Computed values

LaSc3O6 (R3)
functional: HSE06
formation energy referenced to the R-3c phases of La2O3 and Sc2O3: 4.461 meV per atom